Calculated properties

Mg3B5C [Cmmm] was studied in r2SCAN meta-GGA, where its phonon-limited resistivity at 300 K along the most conductive direction (r2SCAN, with any spin-orbit correction) equals 5.09 μΩ-cm.

Zr$_2$B$_2$N [R$\bar{3}$m, no. 166] (spin-orbit: if heavy) was studied in r2SCAN meta-GGA, where its phonon-limited resistivity at 300 K along the most conductive direction (r2SCAN, with any spin-orbit correction) equals 12.08 μΩ-cm, its ratio of worst-direction to best-direction resistivity in r2SCAN, after any SOC correction equals 1.06, its Ziman resistivity ρ$_e$-ph at T = 77 K equals 0.82 μΩ-cm, its temperature coefficient of the phonon-limited resistivity at 300 K (r2SCAN, with any spin-orbit correction) equals 0.470 % per K, its Drude momentum relaxation time of electrons at 300 K in r2SCAN, with any spin-orbit coupling correction included equals 11.3 fs and its r2SCAN plasma energy including any spin-orbit correction equals 5.88 eV.